Q: What does GGA-PBEsol give for Al2Se2Te (space group I41md)?
A: The static dielectric constant is 8.7.

Task: estimate the GGA-PBEsol result for tin sesquioxide (space group R-3, no. 148).
Answer: static dielectric constant 9.9

Task: estimate the r2SCAN meta-GGA result for Sr₅BaS₂Se₄ (space group C2/m, no. 12).
Answer: static dielectric constant 11.0

Q: What does r2SCAN meta-GGA give for KNaPb2Br6 (space group R3) (+0.8% uniaxial strain along [1-100])?
A: The static dielectric constant is 18.7.